At the optB88-vdW level, tetragonal ScZrInGa (P4mm, tetragonal) shows an electronic DOS in a window of about ±0.2 eV centered on the Fermi energy of 0.984 states/eV per atom.
According to mTASK, L12 TaRh3 (Pm-3m) (-3.6% uniaxial strain along [110], other dimensions held) has a theoretical bandgap energy of 0.0 eV.
According to PET-OMat-S (machine-learned potential), trigonal Ge<sub>3</sub>Sn<sub>3</sub>S<sub>4</sub>Se<sub>2</sub> (P3m1, trigonal) has a min. optical phonon freq. at Γ (imag. as negative) of 27.69 1/cm.
At the MACE-MPA-0 (machine-learned potential) level, Ca2Cu2AsSb (P-6m2) (+2.4% biaxial strain in the (10-10) plane, other dimensions held) shows an energy relative to the unstrained structure of 9.481 meV atom⁻¹ and a direction-averaged in-plane stress σ<sub>ip</sub> (positive for tension) of 2.696 GPa.
At the r2SCAN meta-GGA level, rhombohedral La<sub>2</sub>PdTe (R-3m, rhombohedral) shows a mass per unit volume of 6.748 g cm⁻³, an average nearest-neighbor distance of 3.093 Å, a unit-cell parameter a of 4.327 Å, a c-axis lattice parameter of 23.31 Å and a ⟨d⟩ from the Pd site to its 6 NNs of 3.016 Å.
At the r2SCAN+D3(BJ) level, BaSr2Lu4O9 (R3) shows a ΔE<sub>f</sub> of -3.6 eV/atom.
According to r2SCAN meta-GGA, AgAl5 (P-3m1) has a unit-cell parameter a of 2.859 Å, a c-axis lattice parameter of 13.68 Å, a mass per unit volume of 4.161 g cm⁻³ and an average nearest-neighbor distance of 2.814 Å.
Measurements on unstrained SrRuO3 (orthorhombic perovskite, Pnma) find a saturation moment per atom of 0.28 μB. At the mBEEF level, SrRuO3 (I4/mcm) (+1% uniaxial strain along [001]) shows a magnetization M of 0.4 Bohr magnetons per atom.